Formula  Symmetry  System  Functional  Remark  Work function [eV]
Pd2Ni  Immm  (001) surface, 12.2 Å film  PBEsol  -  4.74
InMg$_{5}$ (100) surface  No. 38  film 8.1 angstroms in thickness  HSE06  -  3.49
AlFeMnV (110) surface  No. 216  film 8.0 angstroms in thickness  r²SCAN  doubtful  4.66
Zr2Co2Al  Immm  (010) surface, 7.8 Å film  r²SCAN  -  4.18
Zr$_{6}$Hf$_{3}$N (010) surface  No. 36  film 8.4 angstroms in thickness  PBEsol  -  3.60
Cu$_{4}$NiPtCo$_{2}$ (11$\bar{2}$0) surface  No. 156  film 6.4 angstroms in thickness  HSE06  -  4.40
ZrSc$_{2}$N$_{3}$ (001) surface  No. 71  film 14.3 angstroms in thickness  MS-B86bl  -  1.91
NiIrSrSb$_{2}$ (100) surface  No. 129  film 11.4 angstroms in thickness  PBEsol  -  4.00
Sn$_{2}$Ag$_{2}$Mg$_{2}$Sr (10$\bar{1}$0) surface  No. 166  film 4.1 angstroms in thickness  r²SCAN  -  3.50
Ta2Mo5  R-3m  (10-11) surface, 7.6 Å film  MGGAC  -  4.05
NpCs$_{2}$Br$_{6}$ (111) surface  No. 225  film 6.3 angstroms in thickness  r²SCAN  doubtful  5.28
Sn$_{2}$VTiS$_{8}$  No. 10  2D sheet, 2 monolayers  r2SCAN+D3(BJ)  doubtful: the cells may differ in a second way, such as a distortion that only some of them made, so their differences needn't come from the stated change  6.25